Within DFT (PBEsol), CaTaO3 [Pm-3m] (+1.5% uniaxial strain along [110], other dimensions held) is found to have a density of states within about 0.2 eV of the Fermi level of 0.231 states/eV per atom, an energy relative to the unstrained cell of 2.213 meV/atom and a uniaxial stress, positive in tension of 4.056 GPa.
Nb2LiO5 [Pnma] was studied in CHGNet 0.3.0 (machine-learned potential), where its volume equals 14.0 Å³ per atom.